Simulation summary

## adsorbate-free Ru (0001) facet, surface Ru atom (bonded to 9 Ru, and to N of the adsorbate; 0.1 Å above the adsorbate-free surface's top heavy atom; one of 2 alike) beside the adsorbed product of the step NH2* → NH* + H* (earlier: NH2 is adsorbed alone), coverage 0.99 per nm²
r2SCAN on r2SCAN+rVV10 geometries results
remark: the product may have lower forms
Bader charge on Ru in the ground state: 0.17 e
Bader atomic charge q(Ru) in the core-hole final state, hole charge counted: -0.14 e

## NH3/monolayer MoSe2, freestanding, coverage 0.66 per nm², intact
r2SCAN+rVV10 results
remark: not checked against measurements
adsorption energy E_ads (negative = exothermic): -0.17 eV

## the reactant complex of the gas-phase protolysis TiBr4 + HN(CH3)2 → Ti(N(CH3)2)Br3 + HBr, singlet
ωB97X-D3(BJ) results
entropy minus the summed entropies of the isolated reactants, all at 1 bar and 298 K: -163.3 J/(mol K)
Σq_Hirshfeld (atoms of reactant 1): -0.21 e

## thermal ALD of Ir on Ir(211) using Ir(acac)(CO)2 and SiH4, doses: 10 Pa for 2 s then 100 Pa for 10 s, with 5 s purges, acac: acetylacetonate
a mean-field microkinetic model on rev-vdW-DF2 (worse than guessing on published processes) results
remark: this model missed its lab check; every site acts as a step edge in the model; the precursor already loosens a ligand as it lands; the model has no sink for the precursor's carbon, so any that stays limits growth; no growth of Ir, with solid SiC favoured; that may be false, as this functional puts deposition too far uphill
net Ir gain per ALD cycle at a substrate temperature of 100 °C: 0.00 atoms/nm²
net Ir gain per ALD cycle at a substrate temperature of 200 °C: 0.00 atoms/nm²
net Ir gain per ALD cycle at a substrate temperature of 300 °C: 0.00 atoms/nm²
net Ir gain per ALD cycle at a substrate temperature of 400 °C: 0.014 atoms/nm²

## atomic Co adsorbed on Co/Si-terminated CoSi(100)
rev-vdW-DF2 results
q_ads (Bader): -0.26 e
change in work function due to adsorption of one adsorbate per 1.17 nm²: -0.14 eV
highest harmonic wavenumber of the adsorbate: 231 1/cm

## Ga dangling bond (backed by three As) with added H near the interface of HfO2 on GaAs(110), 0.9 Å into the GaAs from interface 2, the lower (110) face of GaAs against HfO2
HSE results
remark: one site in one model; a lower structure may be missing; not checked against measurements
binding energy (positive if bound) relative to interstitial H 6.4 Å into the GaAs (Fermi level at the VBM of GaAs): 0.48 eV
binding energy (positive if bound) relative to interstitial H 6.4 Å into the GaAs (Fermi level at mid-gap of GaAs): 1.73 eV
binding energy (positive if bound) relative to interstitial H 6.4 Å into the GaAs (Fermi level at the CBM of GaAs): 1.73 eV

## freestanding (001)-oriented ZrO2 thin film 6 cation layers thick, cut from the ferroelectric orthorhombic Pca2_1 phase, polar axis c, with 1 × (O replaced by N on the positive face and O replaced by F on the negative face) per 27 Å² cell
HSE06 on r2SCAN+rVV10 geometries results
remark: not checked against measurements; the k-mesh can miss a band edge
bulk-referenced electron affinity (positive polarization face): 3.44 eV
EA (bulk band edge, negative polar face): 2.81 eV

## bare Cu(111) versus methylated amorphous SiO2 (a model of SiOCH), with 2.8 Si-CH3 and 1.4 OH per nm², initial uptake of (ethylcyclopentadienyl)(pyrrolyl)ruthenium after the inhibitor (dimethylamino)trimethylsilane (100 Pa; a layer with a one-molecule gap in each cell wherever it stays, which leaves SiOCH with none), precursor at 10 Pa
transition-state theory on optB88-vdW//r2SCAN+rVV10 (no better than guessing on published processes) results
remark: r2SCAN+rVV10 missed its lab check on sticking probabilities; first steps on ideal surfaces, not a film's selectivity; one patch of a glass that a learned potential made; the limits are for a further step that takes 1 s or no time; the slab may have a lower form; this approach missed its lab check on selectivity; uptake on Cu(111) may be too high
lower bound on the base-10 logarithm of the uptake rate on Cu(111) relative to SiOCH at 150 °C: 2.9
lower bound on the base-10 logarithm of the uptake rate on Cu(111) relative to SiOCH at 250 °C: 0.7
lower bound on the base-10 logarithm of the uptake rate on Cu(111) relative to SiOCH at 350 °C: 0.0
upper bound for the uptake rate on Cu(111) relative to that on SiOCH, as log10, at 150 °C: 10.0
upper bound for the uptake rate on Cu(111) relative to that on SiOCH, as log10, at 250 °C: 4.6
upper bound for the uptake rate on Cu(111) relative to that on SiOCH, as log10, at 350 °C: 3.3